First-principles data

formula & space group & case & method & remark & theoretical part of the gap that surface states fill [eV] & theoretical reach of filled surface states into the gap [eV] & theoretical reach of empty surface states into the gap [eV] \\
\hline
Ga3PSe3 & C222_1 & - & a search for surface states (r2SCAN+rVV10) & - & 0.01 & 0.00 & 0.01 \\
In2AlP3 & Imm2 & - & a search for surface states (r2SCAN) & may differ on a face or cut of like energy & 0.19 & 0.00 & 0.19 \\
BaGeSiO5 & P212121 & - & a search for surface states (r2SCAN) & - & 0.07 & 0.03 & 0.03 \\
SrAl2Te4 & I422 & - & a search for surface states (r2SCAN+rVV10) & - & 0.00 & 0.00 & 0.00 \\
Ag2SnCl4 & Fmm2 & - & a search for surface states (r2SCAN+rVV10) & may differ on a face or cut of like energy & 0.01 & 0.01 & 0.00 \\
ZnHfN2 & P3m1 & - & a search for surface states (r2SCAN) & - & 0.21 & 0.00 & 0.21 \\
BaGa4O7 & P63/m & - & a search for surface states (r2SCAN) & may differ on a face or cut of like energy & 0.37 & 0.31 & 0.05 \\
Si(SO4)2 & Pnnm & - & a search for surface states (r2SCAN) & may differ on a face or cut of like energy; a learned potential puts a cut that couldn't be used 0.13 J/m² lower & 1.22 & 1.22 & 0.00 \\
LaAgO2 & R-3m & face: (0 1 2), atoms: as cut & a search for surface states (r2SCAN) & - & 0.43 & 0.43 & 0.00 \\
Be2SeS & R3m & - & a search for surface states (r2SCAN) & may differ on a face or cut of like energy & 0.23 & 0.00 & 0.23 \\
ZnBeSi2N4 & Pmn21 & - & a search for surface states (r2SCAN) & - & 1.18 & 0.10 & 1.08 \\
BaCdTe2 & I4/mcm & - & a search for surface states (r2SCAN+rVV10) & may differ on a face or cut of like energy & 0.00 & 0.00 & 0.00 \\